{"formula": "intermetallic TiNb5", "sg": "C2/m", "xc": "hybrid DFT (HSE06)", "D(E) averaged from about 0.2 eV below to about 0.2 eV above E_F [states/eV per atom]": 1.129}
{"formula": "Au2Ga2Sn", "sg": "P-3m1", "xc": "DFT (r2SCAN)", "D(E) averaged from about 0.2 eV below to about 0.2 eV above E_F [states/eV per atom]": 0.392, "isotropically averaged Drude plasma energy [eV]": 8.443, "ω_p (basal plane) [eV]": 8.478, "ω_p ∥ c [eV]": 8.372, "direction-averaged ρλ [10⁻¹⁶ Ω m²]": 8.529, "resistivity–mean free path product in the basal plane [10⁻¹⁶ Ω m²]": 8.632}